DFT results

| compound | symmetry | system | theory | result |
|---|---|---|---|---|
| Pb₂AgAu₂Co₃ | Amm2 | - | DFT (PBEsol) | density of states within about 0.2 eV of the Fermi level 0.981 states/eV per atom; spin polarisation near the Fermi level -63.84 %; largest spin moment on one atom 1.744 μB |
| W3Si2 | P4/mbm | -2% biaxial strain in the (001) plane | vdW-DF-cx | density of states within about 0.2 eV of the Fermi level 0.527 states/eV per atom |